DFT results

rev-vdW-DF2//r²SCAN+rVV10 predicts that the reaction Br(g) → Br(surface) on clean Rh(100) surface after uptake of 13.9 Br atoms/nm² (1.15 nm² slab cell) (remark: r2SCAN+rVV10 missed its lab check; a rebuilt layer, which a real surface needn't reach; its electronic state is in doubt) has a mean reaction energy (from zero up to this coverage) of -2.48 eV.
r²SCAN on r²SCAN+rVV10 geometries gives a surface O atom (bonded to 2 Hf, and to C of the adsorbate; 0.9 Å below the adsorbate-free surface's top heavy atom) beside intact adsorbed CH2 on hydroxylated m-HfO2(-111) slab with 2.3 singly coordinated and 2.3 bridge-bonded OH groups per nm² of surface (θ = 0.76 nm⁻²) (remark: at best metastable, as a reacted form is lower; a bond of the surface opens) a Bader charge of O (ground state) of -1.24 e and a Bader charge of O (with the core hole, counting its charge) of -0.75 e.